{"formula": "undercoordinated Ge atom (three bonds to Si, one dangling bond) near the boundary between SiO₂ and the (001) surface of relaxed Si₀.₇₅Ge₀.₂₅", "case": "0.5 Å into the Si0.75Ge0.25 from interface 2, total charge 0, reaction: Ge• + H2O → Ge-OH + H", "xc": "r2SCAN + harmonic transition-state theory", "remark": "one path at one site in one model; the released atom ends up bonded, not free; an end point may not be fully relaxed; only H's modes are counted; no tunnelling; not checked against measurements", "kinetic isotope effect on the forward rate, hydrogen over deuterium (at 125 °C)": 6.8, "kinetic isotope effect on the forward rate, hydrogen over deuterium (at 400 °C)": 3.1}